First-principles data

We ran DFT-r2SCAN on Ba3 Pd1 Sn3 (No. 12) and found that its average Bader volume of Ba is 31.4 Å3, its average Bader volume of Pd is 28.7 Å3 and its average Bader volume of Sn is 40.8 Å3.
We ran r2SCAN+U+rVV10 on Cl6 Mn2 Zn1 (No. 15) and found that its average Bader volume of Zn is 12.5 Å3, its average Bader volume of Mn is 11.7 Å3 and its average Bader volume of Cl is 28.3 Å3.
We ran DFT-r2SCAN on ordered Sr0.75Ca0.25O (No. 221) and found that its average Bader volume of Sr is 16.5 Å3, its average Bader volume of Ca is 13.1 Å3 and its average Bader volume of O is 17.2 Å3.
When Ag5 Sb1 Se4 (No. 36) is calculated with DFT-r2SCAN, the average Bader volume of Ag is 20.7 Å3, the average Bader volume of Sb is 27.2 Å3 and the average Bader volume of Se is 26.4 Å3.
We ran DFT-r2SCAN on Eu1 Gd1 Mg2 (No. 123) and found that its average Bader volume of Eu is 27.9 Å3, its average Bader volume of Gd is 30.1 Å3 and its average Bader volume of Mg is 31.5 Å3.
We ran r2SCAN+U+rVV10 on Cl8 Fe3 (No. 12) and found that its average Bader volume of Fe is 11.0 Å3 and its average Bader volume of Cl is 30.4 Å3.
We ran DFT-r2SCAN on Al1 Cr3 V4 (No. 123) and found that its average Bader volume of V is 11.9 Å3, its average Bader volume of Cr is 14.2 Å3 and its average Bader volume of Al is 14.1 Å3.
When O12 S3 Zn1 Zr1 (No. 161) is calculated with DFT-r2SCAN, the average Bader volume of Zn is 8.3 Å3, the average Bader volume of Zr is 10.2 Å3, the average Bader volume of S is 3.5 Å3 and the average Bader volume of O is 16.3 Å3.
We ran DFT-r2SCAN on Cu1 Ni4 P3 Y2 (No. 115) and found that its average Bader volume of Y is 13.9 Å3, its average Bader volume of Ni is 12.3 Å3, its average Bader volume of Cu is 12.6 Å3 and its average Bader volume of P is 17.1 Å3.
We ran DFT-r2SCAN on ordered Mg0.2Cd0.8O (No. 139) and found that its average Bader volume of Mg is 5.3 Å3, its average Bader volume of Cd is 13.6 Å3 and its average Bader volume of O is 12.9 Å3.
We ran DFT-r2SCAN on ScZnGe (P63/mmc) and found that its average Bader volume of Sc is 11.8 Å3, its average Bader volume of Zn is 16.4 Å3 and its average Bader volume of Ge is 24.9 Å3.
We ran r2SCAN+U on F4 K1 Mn1 (No. 14) and found that its average Bader volume of K is 18.9 Å3, its average Bader volume of Mn is 7.7 Å3 and its average Bader volume of F is 14.7 Å3.